{"formula": "C12H10Br2CdN2O4", "sg": "P-1", "xc": "OFR2", "remark": "doubtful", "hole effective mass (harmonic mean over directions) [m_e]": 1.279}
{"formula": "Au2GaPb2", "sg": "Cmc21", "xc": "r2SCAN meta-GGA", "first-shell Ga bond distance (max.) [angstrom]": 3.351}
{"formula": "Pb2CdSeO6", "sg": "Fm-3m", "xc": "DFT (PBEsol)", "atomic volume [A^3/atom]": 12.9}
{"formula": "ordered RuSi0.5Ge0.5", "sg": "P21", "xc": "MS0", "remark": "doubtful: it includes the strain energy of another functional's geometry", "ΔE_f [eV per atom]": -0.45}
{"formula": "Re2MoTe6", "sg": "C2/m", "xc": "HSE06 hybrid DFT", "electronic density of states near the Fermi level (within about 0.2 eV) [states/eV per atom]": 0.438}
{"formula": "MgCd6S7", "sg": "R3m", "case": "+1.5% biaxial strain in the (0001) plane", "xc": "HSE06 hybrid DFT", "atomic volume [A^3/atom]": 25.5}
{"formula": "Rb2K2ZnP2", "sg": "R-3m", "xc": "DFT (PBEsol)", "ΔE_f [eV per atom]": -0.36}
{"formula": "Co2Pt2PdNi", "sg": "P4mm", "xc": "PBEsol+SOC", "electronic density of states near the Fermi level (within about 0.2 eV) [states/eV per atom]": 1.143, "largest on-site spin moment [μ_B]": 1.874, "magnitude of the largest atomic orbital magnetic moment [μ_B]": 0.093}